Calculated properties

Formula & Symmetry & System & Method & Remark & Result \\
\hline
cubic Cu & Fm-3m, no. 225 & complex of an interstitial H atom and a substitutional S_Cu defect, supercell of 108 sites, pair distance 3.19 Å, 3 shared host neighbours, H with 6 neighbouring Cu & RPBE on rescaled r2SCAN geometries & not checked against measurements & binding energy (positive for attraction) 0.040 eV \\
cubic Al & Fm-3m, no. 225 & B_i-O_i defect pair, supercell: 108 sites, separation: 2.62 Å, shared host neighbors: none, Al neighbors: 4 for B, 4 for O & RPBE on rescaled r2SCAN geometries & not checked against measurements; takes r2SCAN's k-mesh correction, which is too large for this functional & binding energy (positive for attraction) -0.501 eV \\
tetragonal Al$_{2}$Cu & I4/mcm, no. 140 & C_i-H_i defect pair, θ phase, 96-atom host supercell, pair separation 3.86 Å, 1 common host neighbor, C coordinated by 5 Al and H by 2 Al & RPBE on rescaled r2SCAN geometries & not checked against measurements & binding energy (positive for attraction) 0.049 eV \\
Ag single atom + 2 V_Se (adjacent, both top layer) in free-standing 1H-WSe$_{2}$ monolayer & - & - & r2SCAN+rVV10 & this method missed its lab check & binding energy at the most stable site, relative to the free atom (positive = bound) 2.52 eV; energy at the top of the pass-through barrier, relative to the atom far from the sheet 1.85 eV; most favourable site energy per Ag atom relative to bulk Ag 0.65 eV; energy change on moving one Ag atom from the bulk to the transition state for crossing the sheet 5.01 eV; ΔE at the most stable site, relative to an adatom on the defect-free sheet -1.81 eV; energy at the through-sheet saddle point with respect to an adatom on the defect-free sheet 2.56 eV \\
one Ti atom on suspended single-layer 1H-WS$_{2}$ with one O substituting for S on the upper side & - & - & HSE06+rVV10 on r2SCAN+rVV10 geometries & the same calculation in r2SCAN+rVV10 missed its lab check & binding energy at the most stable site, relative to the free atom (positive = bound) 2.70 eV; energy at the top of the pass-through barrier, relative to the atom far from the sheet 0.59 eV; ΔE at the most stable site, relative to an adatom on the defect-free sheet -1.05 eV; energy at the through-sheet saddle point with respect to an adatom on the defect-free sheet 2.24 eV \\